[r2SCAN meta-GGA] Ge₃Sb₄O₁₂ [I4̄3d]: average volume of germanium atoms by Bader partitioning = 8.0 Å³, average volume of antimony atoms by Bader partitioning = 19.5 Å³, average volume of oxygen atoms by Bader partitioning = 15.7 Å³
[r2SCAN meta-GGA] LiDyO₂ [P2₁/c]: average volume of lithium atoms by Bader partitioning = 3.4 Å³, average volume of dysprosium atoms by Bader partitioning = 13.8 Å³, average volume of oxygen atoms by Bader partitioning = 17.3 Å³
[r²SCAN+rVV10] C₂₆H₁₈Mn₄N₂₀O₁₀ [P1̄]: average volume of manganese atoms by Bader partitioning = 9.7 Å³, average volume of carbon atoms by Bader partitioning = 9.1 Å³, average volume of oxygen atoms by Bader partitioning = 16.6 Å³, average volume of nitrogen atoms by Bader partitioning = 13.6 Å³, average volume of hydrogen atoms by Bader partitioning = 4.4 Å³
[r2SCAN meta-GGA] La₂YPdPt₂Sn₃ [Amm2]: average volume of lanthanum atoms by Bader partitioning = 21.3 Å³, average volume of yttrium atoms by Bader partitioning = 15.8 Å³, average volume of palladium atoms by Bader partitioning = 21.5 Å³, average volume of platinum atoms by Bader partitioning = 28.1 Å³, average volume of tin atoms by Bader partitioning = 24.4 Å³
[r2SCAN meta-GGA] SrNiSn₃ [Cmmm]: average volume of strontium atoms by Bader partitioning = 19.6 Å³, average volume of nickel atoms by Bader partitioning = 17.8 Å³, average volume of tin atoms by Bader partitioning = 29.4 Å³
[r2SCAN meta-GGA] Sc₃₉N₃₄ [P3̄m1]: average volume of scandium atoms by Bader partitioning = 9.8 Å³, average volume of nitrogen atoms by Bader partitioning = 14.3 Å³
[r²SCAN+U+rVV10] MoOCl3 [P21/c]: average volume of molybdenum atoms by Bader partitioning = 11.7 Å³, average volume of oxygen atoms by Bader partitioning = 17.9 Å³, average volume of chlorine atoms by Bader partitioning = 28.2 Å³
[r2SCAN meta-GGA] Ta4CuGe [I422]: average volume of tantalum atoms by Bader partitioning = 16.6 Å³, average volume of copper atoms by Bader partitioning = 14.4 Å³, average volume of germanium atoms by Bader partitioning = 17.1 Å³
[r2SCAN meta-GGA] K₄BaSi₃O₉ [Ama2]: average volume of potassium atoms by Bader partitioning = 19.3 Å³, average volume of barium atoms by Bader partitioning = 24.1 Å³, average volume of silicon atoms by Bader partitioning = 2.9 Å³, average volume of oxygen atoms by Bader partitioning = 17.9 Å³
[r2SCAN meta-GGA] Al8BC5 [R-3m]: average volume of aluminum atoms by Bader partitioning = 4.6 Å³, average volume of boron atoms by Bader partitioning = 23.4 Å³, average volume of carbon atoms by Bader partitioning = 21.0 Å³
[r²SCAN+rVV10] Fr₄AuI₃ [Cmmm]: average volume of francium atoms by Bader partitioning = 47.3 Å³, average volume of gold atoms by Bader partitioning = 53.8 Å³, average volume of iodine atoms by Bader partitioning = 62.9 Å³
[r2SCAN meta-GGA] BaSm₂PdO₅ [P4/mbm]: average volume of barium atoms by Bader partitioning = 22.7 Å³, average volume of samarium atoms by Bader partitioning = 14.5 Å³, average volume of palladium atoms by Bader partitioning = 16.2 Å³, average volume of oxygen atoms by Bader partitioning = 12.6 Å³